With r²SCAN+rVV10, we obtain for cubic KMgF₃ (100) grown on orthorhombic Bi₂TeO₆ (010) a work of separation per unit area of 1.06 J/m², a closest atomic contact across the interface of 2.06 Å and an interfacial dipole of -0.881 eV.
Calculations on ZrTa₂B₆ (No. 191) with r2SCAN yield a mean atomic volume of 9 Å³ per atom.